Simulation summary

## dissociation of adsorbed HCOOH into adsorbed COOH and H on the Ru(0001) surface precovered with 1.9 MeCp ligands per nm², 1.59 nm² cell
optB88-vdW//rev-vdW-DF2 results
remark: the same calculation in rev-vdW-DF2 missed its lab check on clean surfaces' barriers; any barrier to entering the layer is left out
transition-state level on the energy profile, with the gas-phase reactant as zero: -0.53 eV

## CoH(PF<sub>3</sub>)<sub>4</sub>(ads) → CoH(PF<sub>3</sub>)<sub>3</sub>(ads) + PF<sub>3</sub>(ads) on CoSi(100) (Co/Si termination, Co precoverage 20.5 nm⁻²), 1.56 nm² cell
r2SCAN+rVV10//rev-vdW-DF2 results
remark: the same calculation in rev-vdW-DF2 missed its lab check on clean surfaces' barriers; the energy of spin polarization is rev-vdW-DF2's; the path may rise further; only an estimate, as no saddle converged; the slab's lower magnetic state isn't used; further bonds break past the saddle
transition-state level on the energy profile, with the gas-phase reactant as zero: -0.91 eV

## reaction Rh(cod)(Cp)* → Rh(cyclo[CH2CH2CHCHCH2CHCHCH])(Cp)* + H* on Rh(211) precovered with 11.2 H per nm², 1.78 nm² cell, cod: 1,5-cyclooctadiene
RPBE//rev-vdW-DF2 results
remark: the barrier may be too high, as the path starts above the reactants' lowest state
transition-state level on the energy profile, with the gas-phase reactant as zero: 1.90 eV
difference in gas-referenced transition-state energy between the covered and clean surfaces (covered − clean): 1.19 eV

## surface reaction TaCl<sub>5</sub>_ad → TaCl<sub>4</sub>_ad + Cl_ad on Si-terminated TaSi<sub>2</sub>(10-12) in the presence of 13.8 coadsorbed H per nm², 1.53 nm² cell
rev-vdW-DF2 results
remark: this method missed its lab check on clean surfaces' barriers; the surface itself rearranges; any barrier to entering the layer is left out
transition-state level on the energy profile, with the gas-phase reactant as zero: 0.02 eV

## reaction AlH3(N(CH3)3)* → AlH3* + N(CH3)3* on Al/Ni-terminated NiAl(110) precovered with 3.0 (EtCp) per nm², 1.64 nm² cell
r2SCAN+rVV10//rev-vdW-DF2 results
remark: the same calculation in rev-vdW-DF2 missed its lab check on clean surfaces' barriers; the layer rearranges into a higher form than its reference, and a lower one may exist; any barrier to entering the layer is left out; only an estimate, as no saddle converged
transition-state level on the energy profile, with the gas-phase reactant as zero: -0.86 eV

## reaction Ti(N(CH3)2)2Cl2* → Ti(N(CH3)2)2Cl* + Cl* on Si-terminated C54-TiSi2(111) precovered with 17.6 Ti per nm², 1.36 nm² cell
r2SCAN+rVV10//rev-vdW-DF2 results
remark: the same calculation in rev-vdW-DF2 missed its lab check on clean surfaces' barriers; the program warned about an electronic state
transition-state level on the energy profile, with the gas-phase reactant as zero: -4.61 eV
difference in gas-referenced transition-state energy between the covered and clean surfaces (covered − clean): -3.72 eV

## reaction SiH3CH3* → CH3* + SiH3* on Ru/Si-terminated CsCl-type RuSi(110) precovered with 13.4 O per nm², 0.97 nm² cell
RPBE//rev-vdW-DF2 results
remark: the layer has a lower arrangement that the search missed; the surface itself rearranges; counts from the reactant's rearranged layer; the top may be too high, as its layer is in a higher form than the reactant's; may include a further rebuilding of the surface
transition-state level on the energy profile, with the gas-phase reactant as zero: 4.83 eV

## reaction Al(CH3)3* → Al(CH3)2* + CH3* on Al-terminated γ-TiAl(110) precovered with 8.8 CH3 per nm², 1.37 nm² cell
RPBE//rev-vdW-DF2 results
remark: the layer has a lower arrangement that the search missed; the saddle has no imaginary mode on a rigid slab; the surface itself rearranges; the layer rearranges into a higher form than its reference, and a lower one may exist; the search may have missed a lower arrangement of the layer; may include a further rebuilding of the surface; the layer is metastable
transition-state level on the energy profile, with the gas-phase reactant as zero: 4.04 eV